First-principles data

Q: What does r²SCAN give for the (010) surface of Mg2Pt3Pd8 (P-1) (5.9 Å film)?
A: The mean nearest-neighbor separation is 2.666 Å, the slab thickness between the outermost nuclei is 5.161 Å and the smallest interatomic separation is 2.637 Å.

Task: estimate the GGA-PBEsol result for a (100)-cut slab of BaSb₂Zn₂ (about 13 Å thick (on the ordered crystal's own axes), with Cd for the outermost Zn).
Answer: mean nearest-neighbor separation 2.863 Å, geometric thickness (center to center of the outermost atoms) 10.70 Å and shortest interatomic distance between a substituted site and the remainder of the film 2.776 Å